DFT results

Compound  Symmetry  Theory  V/N [Å³/atom]
orthorhombic PdRb2Br3F  Amm2  r²SCAN+rVV10  29.9